formula & symmetry & system & method & remark & result \\
\hline
KNaBa2Br6 & R3 & +1.5% biaxial strain in the (0001) plane & PET-OMat-S (machine-learned potential) & - & volume per atom 41.7 A^3/atom \\
BeHgMgS3 & Imm2 & -3% equibiaxial strain in (001) & HSE06 & - & unit-cell edge length a 3.682 angstrom; unit-cell edge length b 3.704 angstrom; lattice parameter c 17.55 angstrom; D_calc 4.579 g/cc; mean nearest-neighbor separation 2.297 angstrom; minimum first-shell distance around Hg 2.522 angstrom \\
GePt3Si2 & Cm & - & PBEsol & doubtful: it relaxed to a cell whose proportions differ from the given one's by over 8% & formation enthalpy -0.43 eV/atom \\
Cr3ReFe2Al2 & Fmmm & - & optB88-vdW & - & theoretical E_g 0.00 eV \\
MnSi4 & I4/mmm & - & r2SCAN & - & magnetization M 0.28 μB per atom \\
Br6SrTh & R-3 & -2% equibiaxial strain in (0001) & r2SCAN & - & out-of-plane strain normal to (0001) 1.931 % \\
TaSnSe2 & P-6m2 & - & PBEsol & - & lowest optical phonon frequency at Γ (imaginary shown as negative) 29.01 1/cm \\
AgBa2FO2 & R-3m & - & HSE06 & without LO-TO splitting & maximum zone-center phonon frequency (no LO-TO splitting) 534 1/cm \\
CaGeO8Sr5 & Immm & - & r2SCAN & - & mean clamped-ion dielectric constant 3.419; orientationally averaged refractive index in the long-wavelength limit 1.849 \\
Ba3S9Sc2Zr & P-3m1 & - & PBEsol & - & formation enthalpy -1.81 eV/atom \\
Ag2CdGeSe4 & I-42m & constrained to the Ag2CdSnSe4 lattice & r2SCAN & - & mean nearest-neighbor separation 2.527 angstrom; average distance from the Ge site to its 4 nearest neighbors 2.417 angstrom \\
MgTaNi2 & Fm-3m & - & BEEF-vdW & - & DOS within ~0.2 eV of E_F 0.902 states/eV per atom; avg. Fermi velocity v_F 3.086 10⁵ m/s; Voigt–Reuss–Hill shear modulus 61.69 GPa; Young's modulus (Voigt–Reuss–Hill average) 163.0 GPa; second-order elastic constant C11 208.2 GPa; second-order elastic constant C12 123.8 GPa \\
InN3Sc2 & Immm & -1.6% equibiaxial strain in (010) & r2SCAN & - & strain energy 8.070 meV atom⁻¹; mean in-plane normal stress in the tension-positive convention -6.775 GPa \\
ordered Mg0.75Cd0.25O & Cmmm & 10 GPa & BEEF-vdW & - & volume per atom 10.2 A^3/atom \\
Cr7Ge & Pm-3 & - & HSE06 & - & theoretical E_g 0.00 eV \\
Fr2I6KLa & Fm-3m & - & r2SCAN & - & mean clamped-ion dielectric constant 3.030; orientationally averaged refractive index in the long-wavelength limit 1.740; optical birefringence (extraordinary minus ordinary) 0.000 \\
BrCl3I8 & P1 & - & PET-OMat-S+D3(BJ) (machine-learned potential) & - & Voigt–Reuss–Hill shear modulus 4.22 GPa; Young's modulus (Voigt–Reuss–Hill average) 10.99 GPa; maximum phonon frequency at Γ (simulation cell) 250.8 1/cm; ΔE_mix vs. C2 I2Br and C2 I2Cl 0.433 meV atom⁻¹; isotropic Poisson ratio (VRH) 0.301 \\
WRu3In2 & P4/mmm & - & HSE06 & - & lowest optical phonon frequency at Γ (imaginary shown as negative) 85.08 1/cm \\
Rb3K3OTe2 & Fmm2 & - & PBEsol & - & formation enthalpy -1.02 eV/atom \\
InTi5 & P-62m & +1% equibiaxial strain in (0001) & PBEsol & - & DOS within ~0.2 eV of E_F 0.929 states/eV per atom; strain energy 2.357 meV atom⁻¹; mean in-plane normal stress in the tension-positive convention 2.118 GPa \\
Cs2NaAuO & P4/mmm & - & HSE06 & - & formation enthalpy -0.69 eV/atom \\
NiPdV & P-6m2 & - & r2SCAN & - & D_calc 9.353 g/cc; mean nearest-neighbor separation 2.455 angstrom; unit-cell edge length a 4.123 angstrom; lattice parameter c 2.605 angstrom; average distance from the Pd site to its 14 nearest neighbors 2.698 angstrom \\
B4GaMo & Immm & - & PBEsol & - & D_calc 6.511 g/cc; mean nearest-neighbor separation 1.945 angstrom; unit-cell edge length a 2.970 angstrom; unit-cell edge length b 5.235 angstrom; lattice parameter c 6.853 angstrom; average distance from the Ga site to its 12 nearest neighbors 2.429 angstrom \\
HfO4Zn2 & Fd-3m & - & HSE06+BSE & - & n_BSE(589 nm) 2.046 \\